DFT (r2SCAN) gives triclinic Ag2HgSnTeSe3 (P1, triclinic) a net spin moment of 0.00 μ_B/atom. hybrid DFT (HSE06) gives tetragonal CuHg2AlS4 (I-4, tetragonal) a net spin moment of 0.00 μ_B/atom. vdW-DF-cx gives tetragonal Zr2GeAs3 (P-4m2, tetragonal) a net spin moment of 0.00 μ_B/atom. hybrid DFT (HSE06) gives tetragonal CuZn2AlSe4 (I-42m, tetragonal) a net spin moment of 0.00 μ_B/atom. DFT (r2SCAN) predicts that D8m pentatungsten trisilicide has a net spin moment of 0.00 μ_B/atom. hybrid DFT (HSE06) gives defect chalcopyrite zinc indium selenide a net spin moment of 0.00 μ_B/atom. r2SCAN+rVV10 gives triclinic Cd2CP2O6Cl2·5H2O (P-1, triclinic) a net spin moment of 0.00 μ_B/atom. DFT (r2SCAN) gives rhombohedral AuCrSe2 (R3m, rhombohedral) a net spin moment of 0.00 μ_B/atom.